Relaxed structures from a DFT study of a free-standing (10-10) film of 6 cation layers cut from wurtzite (P63mc) ZnO; 2×1 cell, bare, doped with 1 Be for Zn per 34 Å² cell

They can include metastable forms, forms that only their symmetry keeps from distorting, and reference structures, such as a clean host or a free molecule. Many lattices were held, and may come from another functional. Learned potentials proposed many of the starting structures, and made any amorphous part.

A film (1 Be, 24 O and 23 Zn atoms), relaxed in r2SCAN+rVV10:
48
Lattice="6.4613 0 0 0 5.2 0 0 0 28.7" pbc="T T F"
O 0.017 1.981 6.981
O 3.247 1.982 6.976
Zn 0.017 0.167 7.31
Zn 3.248 0.168 7.307
Zn 1.633 2.579 7.802
Zn 4.862 2.579 7.802
O 1.633 4.547 7.925
O 4.862 4.547 7.925
O 1.633 1.94 9.751
O 4.858 1.94 9.751
Zn 1.633 5.179 9.837
Zn 4.86 5.179 9.837
Zn 0.016 2.543 10.671
Zn 3.246 2.542 10.683
O 0.016 4.523 10.712
O 3.246 4.524 10.719
O 0.013 1.923 12.553
O 3.244 1.925 12.566
Zn 0.014 5.151 12.58
Zn 3.244 5.151 12.589
Zn 1.623 2.542 13.493
Zn 4.865 2.542 13.493
O 1.626 4.518 13.502
O 4.862 4.518 13.502
O 1.613 1.918 15.365
O 4.87 1.919 15.365
Zn 1.619 5.141 15.369
Zn 4.863 5.141 15.369
Zn 0.011 2.546 16.317
Zn 3.242 2.549 16.262
O 0.011 4.519 16.304
O 3.242 4.519 16.277
O 3.238 1.92 18.13
O 0.007 1.932 18.212
Zn 0.008 5.143 18.182
Zn 3.239 5.14 18.153
Zn 1.652 2.58 19.052
Zn 4.824 2.58 19.053
O 1.628 4.536 19.067
O 4.85 4.536 19.067
O 1.815 1.931 21.005
O 4.661 1.931 21.006
Zn 1.686 5.114 21.034
Zn 4.787 5.114 21.035
Be 3.238 2.662 21.34
Zn 0.008 2.655 21.459
O 3.237 4.143 21.599
O 0.006 4.504 21.724

A film (1 Be, 24 O and 23 Zn atoms), relaxed in r2SCAN+rVV10:
48
Lattice="6.4613 0 0 0 5.2 0 0 0 28.5" pbc="T T F"
O 0.027 1.984 6.988
O 3.256 1.984 6.988
Zn 0.027 0.17 7.323
Zn 3.256 0.17 7.323
Zn 1.641 2.583 7.813
Zn 4.872 2.583 7.81
O 1.642 4.551 7.945
O 4.872 4.551 7.941
O 1.643 1.951 9.763
O 4.874 1.951 9.76
Zn 1.643 5.19 9.857
Zn 4.874 5.191 9.852
Zn 0.027 2.561 10.682
Zn 3.259 2.561 10.682
O 0.026 4.541 10.738
O 3.26 4.541 10.738
O 0.028 1.95 12.564
O 3.263 1.95 12.564
Zn 0.025 5.178 12.607
Zn 3.265 5.178 12.607
Zn 1.645 2.575 13.487
Zn 4.876 2.575 13.496
O 1.645 4.548 13.519
O 4.876 4.549 13.538
O 1.646 1.946 15.354
O 4.876 1.942 15.363
Zn 1.646 5.173 15.386
Zn 4.877 5.167 15.415
Zn 0.031 2.574 16.276
Zn 3.259 2.574 16.276
O 0.042 4.544 16.328
O 3.25 4.544 16.328
O 0.04 1.922 18.141
O 3.255 1.922 18.141
Zn 0.06 5.137 18.222
Zn 3.238 5.137 18.221
Zn 1.647 2.574 19.025
Zn 4.878 2.558 19.015
O 4.879 4.514 19.06
O 1.649 4.547 19.209
O 1.648 1.647 20.865
Be 1.648 5.116 20.878
O 4.878 1.928 20.957
Zn 4.878 5.125 21.008
Zn 0.122 2.709 21.396
Zn 3.172 2.709 21.396
O 0.234 4.566 21.511
O 3.063 4.566 21.512

A film (1 Be, 24 O and 23 Zn atoms), relaxed in r2SCAN+rVV10:
48
Lattice="6.4613 0 0 0 5.2 0 0 0 28.7" pbc="T T F"
O 3.208 1.992 6.998
O 6.446 1.992 6.998
Zn 3.21 0.177 7.323
Zn 6.444 0.177 7.323
Zn 1.596 2.589 7.83
Zn 4.827 2.589 7.814
O 1.596 4.558 7.947
O 4.827 4.558 7.936
O 1.597 1.959 9.782
O 4.828 1.958 9.764
Zn 4.828 5.198 9.845
Zn 1.597 5.197 9.858
Zn 3.219 2.567 10.698
Zn 6.436 2.567 10.698
O 3.216 4.547 10.733
O 6.439 4.547 10.733
O 3.231 1.954 12.583
O 6.428 1.954 12.583
Zn 3.225 5.181 12.6
Zn 6.435 5.181 12.6
Zn 1.599 2.577 13.48
O 1.599 4.549 13.495
O 4.83 4.55 13.536
Zn 4.829 2.574 13.552
O 1.599 1.945 15.341
O 4.83 1.959 15.442
Zn 1.599 5.174 15.356
Zn 4.829 5.175 15.405
Zn 0.025 2.577 16.32
Zn 3.173 2.577 16.32
O 3.203 4.549 16.294
O 6.457 4.549 16.294
O 0.175 1.945 18.21
O 3.023 1.945 18.209
Zn 0.052 5.133 18.184
Zn 3.148 5.133 18.184
Be 1.599 2.535 18.924
Zn 4.829 2.539 18.87
O 1.6 4.201 18.984
O 4.83 4.516 18.986
O 1.598 1.928 20.517
O 4.828 1.907 20.787
Zn 1.598 5.165 20.843
Zn 4.828 5.146 20.963
Zn 0.018 2.743 21.268
Zn 3.177 2.743 21.269
O 0.013 4.54 21.701
O 3.183 4.54 21.702

A film (1 Be, 24 O and 23 Zn atoms), relaxed in r2SCAN+rVV10:
48
Lattice="6.4613 0 0 0 5.2 0 0 0 28.8" pbc="T T F"
O 0.012 1.989 7.033
O 3.243 1.992 7.018
Zn 0.013 0.177 7.376
Zn 3.244 0.18 7.359
Zn 1.63 2.591 7.846
Zn 4.855 2.591 7.846
O 1.632 4.559 7.989
O 4.855 4.559 7.989
O 1.629 1.958 9.796
O 4.849 1.958 9.796
Zn 1.631 5.197 9.902
Zn 4.847 5.197 9.902
Zn 0.009 2.569 10.707
Zn 3.239 2.568 10.727
O 0.008 4.548 10.773
O 3.239 4.548 10.801
O 3.236 1.948 12.607
O 0.005 1.951 12.587
Zn 0.006 5.181 12.642
Zn 3.236 5.175 12.68
Zn 1.615 2.575 13.521
Zn 4.857 2.574 13.521
O 1.606 4.549 13.586
O 4.866 4.549 13.586
O 1.605 1.937 15.383
O 4.865 1.937 15.382
Zn 1.585 5.16 15.467
Zn 4.885 5.159 15.467
Zn 0.005 2.57 16.32
Zn 3.235 2.557 16.273
O 3.235 4.524 16.306
O 0.004 4.552 16.495
O 0.005 1.627 18.077
Be 0.005 5.129 18.074
O 3.236 1.928 18.155
Zn 3.236 5.13 18.189
O 1.407 4.56 18.834
O 5.064 4.56 18.834
Zn 1.531 2.58 18.878
Zn 4.941 2.58 18.878
O 1.578 1.946 20.798
O 4.897 1.946 20.798
Zn 1.544 5.176 20.8
Zn 4.931 5.176 20.8
Zn 3.238 2.72 21.299
O 3.237 4.565 21.422
Zn 0.007 2.779 21.489
O 0.006 4.598 21.782

A film (1 Be, 24 O and 23 Zn atoms), relaxed in r2SCAN+rVV10:
48
Lattice="6.4613 0 0 0 5.2 0 0 0 28.7" pbc="T T F"
O 3.2 2.014 6.986
O 6.431 1.988 7.061
Zn 3.202 0.212 7.364
Zn 6.433 0.185 7.46
Zn 1.597 2.611 7.833
Zn 4.803 2.612 7.834
O 1.612 4.573 8.028
O 4.792 4.573 8.028
O 1.613 1.962 9.78
O 4.79 1.962 9.78
Zn 1.637 0.002 9.948
Zn 4.768 0.002 9.949
Zn 6.433 2.568 10.644
Zn 3.202 2.574 10.74
O 6.433 4.542 10.713
O 3.202 4.564 10.954
O 3.202 1.645 12.511
O 6.433 1.958 12.534
Be 3.202 5.163 12.518
Zn 6.434 5.175 12.576
Zn 1.659 2.582 13.339
Zn 4.745 2.582 13.338
O 1.781 4.581 13.274
O 4.624 4.581 13.274
O 1.602 1.963 15.207
O 4.805 1.963 15.207
Zn 1.631 5.188 15.165
Zn 4.775 5.188 15.165
O 6.434 4.573 16.046
Zn 3.203 2.59 16.142
Zn 6.434 2.592 16.085
O 3.203 4.559 16.155
O 3.205 1.951 18.002
O 6.435 1.953 17.952
Zn 3.205 5.173 18.033
Zn 6.436 5.172 17.95
Zn 1.577 2.602 18.855
Zn 4.833 2.602 18.855
O 1.569 4.563 18.916
O 4.84 4.563 18.916
O 1.584 1.955 20.763
O 4.828 1.954 20.763
Zn 1.581 5.185 20.869
Zn 4.83 5.185 20.869
Zn 3.207 2.767 21.369
Zn 6.437 2.774 21.396
O 3.205 4.586 21.673
O 6.436 4.59 21.714
